Calculated properties

At the r2SCAN + spin-orbit coupling level, holes in CdS (R3m, #160) shows a Seebeck coefficient at 600 K (doping 1e+18 per cm³) of 677 μV/K, a Seebeck coefficient at 600 K (doping 1e+19 per cm³) of 479 μV/K, a Seebeck coefficient at 600 K (doping 1e+20 per cm³) of 285 μV/K and a Seebeck coefficient at 600 K (doping 1e+21 per cm³) of 118 μV/K.